DFT results

In2Ge2O5 (P-3m1) by LDA (remark: doubtful: the gap is so narrow that the bands may be inverted) => orientationally averaged effective hole mass (harmonic average) 1.217 mₑ
MgCuO2 (P-6m2, No. 187), biaxial ε_∥ = -1%, (0001) plane by PET-OMat-S (machine-learned potential) => E<sub>strained</sub> − E<sub>unstrained</sub> 1.417 meV atom⁻¹, average in-plane stress (tensile positive) -2.134 GPa